r²SCAN+rVV10 predicts that orthorhombic FrCeZnSe3 in #63 has a mean Bader basin volume (Fr) of 43.0 Å³, a mean Bader basin volume (Ce) of 20.9 Å³, a mean Bader basin volume (Zn) of 14.9 Å³ and a mean Bader basin volume (Se) of 38.4 Å³.

r²SCAN+rVV10 shifted to the HSE06 gap predicts that trigonal NdHoGeCl2 in #156 (remark: 4f levels left out) has a calculated onset above band gap of 0.46 eV, an onset of direct absorption at 10 per μm of 0.92 eV, a direct absorption at 589 nm of 34 per μm and an efficiency of an ideal solar cell 0.5 μm thick by direct absorption of 7.0 %.

r²SCAN+U gives rhombohedral Sr6BiFe(BO3)6 in #148 a mean Bader charge (Sr) of 1.66 e, a mean Bader charge (Bi) of 2.03 e, a mean Bader charge (Fe) of 1.98 e, a mean Bader charge (B) of 2.39 e and a mean Bader charge (O) of -1.57 e.

DFT (r2SCAN) predicts that monoclinic Hf2Co2Ni5 in #12 has an elastic constant (C11) of 340 GPa, an elastic constant (C12) of 155 GPa, an elastic constant (C13) of 111 GPa, an elastic constant (C22) of 323 GPa, an elastic constant (C23) of 122 GPa and an elastic constant (C33) of 341 GPa.

DFT (r2SCAN) gives La4NiGe3 in Pmm2 a Curie Weiss temperature of 84 K.

DFT (r2SCAN) gives hexagonal CaLaCu2 in #194 an interband ε2 (3 eV) of 8.2 and an interband ε2 (5 eV) of 6.4.

r²SCAN+U shifted to the HSE06 gap gives Ba2PrWO6 in C2/m a refractive index at long wavelengths of 2.19, an electronic permittivity of 4.82, a refractive index at 589 nm of 2.33, a birefringence at long wavelengths of 0.043, a birefringence at 589 nm of 0.144 and an onset of direct absorption at 1 per μm of 2.46 eV.

DFT (r2SCAN) gives monoclinic Zr2ZnP in #11 a plasma frequency of 3.47 eV, a rms Fermi velocity of 4.31 ×10⁵ m/s, a resistivity times mean free path of 18.4 ×10⁻¹⁶ Ω m², a lowest plasma frequency of 2.18 eV, a highest plasma frequency of 4.73 eV and a resistivity times mean free path along best axis of 10.0 ×10⁻¹⁶ Ω m².